C [Fd-3m], 90° Shockley partial, Burgers vector 1/6⟨112⟩, line along ⟨110⟩, glide plane (111), core structure: glide set, with the double-period reconstruction, dipole array with cores 12 Å apart
functional: DFT (r2SCAN)
remark: not checked against measurements
d<sub>min</sub>(C-C) at the core: 1.48 Å
d<sub>max</sub>(C–C) at the core: 1.71 Å